When Ag3AsO3 (space group R3c) is calculated with r2SCAN, the electron effective mass is 1.01 m_e.

We ran PBEsol on SiP2O7 (space group P63/m) (+1% biaxial strain in the (0001) plane) and found that its electron effective mass is 0.54 m_e.

When Hf2ZrS5Se (space group P3m1) is calculated with MN15-L, the electron effective mass is 0.75 m_e.

We ran r2SCAN on MgPb3S4 (space group C2/m) and found that its electron effective mass is 0.27 m_e.

We ran HISS+SOC on C2H4N2Se2 (space group P2_1/c) and found that its electron effective mass is 1.03 m_e.

When Nb2MoO8 (space group Cmm2) (+3% biaxial strain in the (001) plane) is calculated with PBEsol, the electron effective mass is 0.73 m_e.

We ran rVV10 on C8H2Cl4O4 (space group C2/m) (under 4.5 GPa) and found that its electron effective mass is 2.10 m_e.

We ran rVV10 on C6H8N3S5Re (space group P-1) and found that its electron effective mass is 3.21 m_e.

When LiAgBa2Te2F2 (space group P-4m2) is calculated with PBEsol, the electron effective mass is 0.30 m_e.

When B3 BeS (under biaxial strain of -0.75% in the (111) plane) is calculated with r2SCAN, the electron effective mass is 0.36 m_e.

We ran mTASK on CsNaBr2 (space group P4/nmm) (+1.5% biaxial strain in the (001) plane) and found that its electron effective mass is 0.43 m_e.

We ran rVV10 on C20H18 (space group C2) (under biaxial strain of +2.4% in the (001) plane) and found that its electron effective mass is 3.64 m_e.

We ran PBEsol on MnInSi (space group Pnma) (remark: doubtful: the gap is so narrow that the bands may be inverted) and found that its electron effective mass is 1.74 m_e.

We ran r2SCAN+D3(BJ) on CS14 (space group R-3m) (at 1.5 GPa) and found that its electron effective mass is 0.52 m_e.

When Ac2SeTeBr2 (space group P-3m1) is calculated with r2SCAN+rVV10, the electron effective mass is 0.33 m_e.

When LaFI2 (space group P6_3/mmc) is calculated with PBEsol+D3(BJ), the electron effective mass is 1.61 m_e.